compound & space group & theory & result \\
\hline
La5Ag2Ga2 & Cmce & r²SCAN & partial DOS of La 5d states at EF per eV and La atom 1.43; partial DOS of La 4f states at EF per eV and La atom 0.12; partial DOS of Ag 4d states at EF per eV and Ag atom 0.070; partial DOS of Ga 4s states at EF per eV and Ga atom 0.032; partial DOS of Ga 4p states at EF per eV and Ga atom 0.60 \\
Sn6SbTe3Se2 & C2/m & r²SCAN+rVV10 & partial DOS of Se 4p states at EF per eV and Se atom 0.20 \\